Computed values

a-InZnO (In:Zn = 1:3), O atom (neighbours Zn at 1.95 Å (which has 4 O), Zn at 2.07 Å (4 O), Zn at 2.08 Å (4 O), In at 2.11 Å (5 O); 2.44 Å from the defect) at an O vacancy (charge 0; the missing O was bonded to 3 In and 1 Zn; nearest metals In at 2.0 Å, In at 2.0 Å, In at 2.7 Å, Zn at 2.7 Å and Zn at 2.9 Å) by DFT-r2SCAN (remark: such values missed their lab check; a learned potential made the glass; it may ionize in a larger cell) → ¹⁷O QCC (C_Q) 2.08 MHz, quadrupolar asymmetry 0.18
the gas-phase dissociative electron attachment e⁻ + ZnCl(Me-amd) → Zn(Me-amd) + Cl⁻, Me-amd: N,N'-dimethylacetamidinato by r2SCAN-D4//ωB97X-D3(BJ) (remark: not checked against measurements) → thermodynamic threshold (T = 0 K) 1.05 eV
reaction of adsorbed H2O with adsorbed F to give adsorbed HF and adsorbed OH on Ir(111) pre-covered with 13.6 F atoms per nm², A = 1.03 nm² by harmonic transition-state theory on r2SCAN+rVV10//rev-vdW-DF2 (remark: the same calculation in rev-vdW-DF2 missed its lab check on clean surfaces' barriers; the barrier may be too low, as DFT didn't follow the whole path; may be too fast, as any rise to the separated fragments isn't counted) → log10 of the forward reaction rate per site in s⁻¹ at unit coverages and 200 °C 6.8, log10 of the forward reaction rate per site in s⁻¹ at unit coverages and 300 °C 8.0, log10 of the forward reaction rate per site in s⁻¹ at unit coverages and 400 °C 8.8
Si0.5Ge0.5(100), with OH on each dimer's Si and H on its Ge, on alternate sides of the row, etch step (*Ge)(*GeH)(*Si)Si(OH) + HF(g) + H2O(g) → (*Ge)(*GeH)SiF(OH) + *SiH + H2O(g) (HF breaking the Si-Si back bond, with H2O as the proton's relay), at the Si that starts bonded to O at 1.66, Si at 2.36, Ge at 2.40 and Ge at 2.47 Å, whose 2.36 Å bond breaks, 1.22 nm² cell by HSE06-D3(BJ)//r2SCAN+rVV10 with a ωB97M-V cluster correction (remark: r2SCAN+rVV10 missed its lab check on barriers; one random arrangement of the alloy; other bonds change too) → intrinsic activation barrier (referenced to the adsorbed reactants) 1.77 eV, relative TS energy (separated reactants = 0) 0.59 eV, energy barrier for the back reaction from the adsorbed product complex 2.15 eV